First-principles data

Crystal	Symmetry	Method	Result
BaAu$_{2}$Ga$_{3}$	C2/m	r2SCAN	electrons per atom (filled shells, Ba 5p) 5.9; band centre from the Fermi level (filled shells, Ba 5p) -13.70 eV; electrons per atom (filled shells, Au 5d) 9.6; band centre from the Fermi level (filled shells, Au 5d) -5.09 eV; electrons per atom (filled shells, Ga 4s) 1.4; band centre from the Fermi level (filled shells, Ga 4s) -6.01 eV
monoclinic Ca2Li3Se6U	C2/m	r2SCAN	volume 23.6 Å³ per atom
BaCaSi	P4/nmm	r2SCAN	mean electron effective mass 0.18 electron masses
ZrNbCo2	P21/m	r2SCAN	mean Bader charge (Zr) 1.43 e; mean Bader charge (Nb) 0.93 e; mean Bader charge (Co) -1.18 e
Ca$_{3}$Pd$_{6}$In$_{2}$	Im$\bar{3}$m	r2SCAN	elastic constant (C11) 93.9 GPa; elastic constant (C12) 63.4 GPa; elastic constant (C44) 47.4 GPa
Mg$_{4}$RhIrIn$_{2}$	P$\bar{6}$m2	r2SCAN	colour CIELAB (L*) 79; colour CIELAB (a*) -4; colour CIELAB (b*) 6; colour CIELAB (C*) 7
InCr$_{2}$VO$_{6}$	R3	r2SCAN+U	bulk over shear modulus 2.27; longitudinal sound speed 7.67 km/s; transverse sound speed 4.04 km/s; mean sound speed 4.51 km/s; Debye temperature 613 K; minimum lattice thermal conductivity 1.8 W/(m K)
Sc$_{4}$HfAu$_{5}$	P4/mmm	r2SCAN	bulk modulus 122 GPa
Sc$_{5}$RuZn$_{4}$	P4/mmm	r2SCAN	colour CIELAB (L*) 73; colour CIELAB (a*) 3; colour CIELAB (b*) 0.00; colour CIELAB (C*) 3
NbVW$_{4}$Mo$_{2}$	P$\bar{4}$m2	r2SCAN	interband ε2 (3 eV) 21; interband ε2 (5 eV) 24
NpTeO$_{6}$	R$\bar{3}$	r2SCAN	mean Bader basin volume (Np) 14.1 Å³; mean Bader basin volume (Te) 8.4 Å³; mean Bader basin volume (O) 14.9 Å³
PdAu5In2	Pbam	r2SCAN	electrons per atom (filled shells, Pd 4d) 9.4; band centre from the Fermi level (filled shells, Pd 4d) -2.80 eV; electrons per atom (filled shells, Au 5d) 9.7; band centre from the Fermi level (filled shells, Au 5d) -4.79 eV; electrons per atom (filled shells, In 5s) 1.3; band centre from the Fermi level (filled shells, In 5s) -6.28 eV
tetragonal GaMgO4V	P4_122	HSE06	sizes of the largest moments within atomic spheres (V) 1.52 μB
K$_{3}$AsF$_{6}$	P2$_{1}$/c	HSE06	calculated least direct gap 6.05 eV; calculated band gap with spin-orbit coupling 6.02 eV
ZrSn(BO$_{3}$)$_{2}$	R$\bar{3}$	r2SCAN	electron density of states mass 3.8 m_e; effective density of conduction states at 300 K 1.9e+20 per cm³; distance to the next conduction band 0.11 eV; hole mass 1.7 m_e; hole density of states mass 5.4 m_e; effective density of valence states at 300 K 3.1e+20 per cm³
Yb$_{2}$IrGe$_{2}$	C2/m	r2SCAN	shear modulus 45.5 GPa; Young's modulus 116 GPa; Poisson ratio 0.28; density 11 g/cm³; hydrostatic bulk modulus 86.1 GPa; universal anisotropy index 0.35